Simulation summary

According to DFT (r2SCAN), a Ga atom (bonded to 4 O; 3.86 Å from the defect) at interstitial H (charge -1; as H on metal; nearest metals Ga at 1.8 Å, Zn at 1.9 Å, In at 2.0 Å, Ga at 3.3 Å and Zn at 3.7 Å) in amorphous In-Ga-Zn oxide (In:Ga:Zn = 2:2:1) (remark: not checked against measurements; a learned potential made the glass; usually not the lowest form at this charge; without the cell's charged background, about 0.2 eV higher per unit of positive charge; with the core hole its sign may differ) has a Ga 1s binding energy shift without final-state effects, relative to the Ga average in the defect-free film of 0.11 eV and an initial-state contribution to the Ga 1s binding energy shift, referenced to the same atom with no defect present of 0.00 eV.

At the RPBE level, P solute at the Σ5(310)[001] STGB in fcc Ir (one solute atom per 0.94 nm²) (remark: only its sign in r2SCAN was checked against measurements) shows a Rice-Wang change in cleavage work per impurity atom (negative when embrittling), impurity at its minimum-energy site on either cleaved surface of -1.81 eV.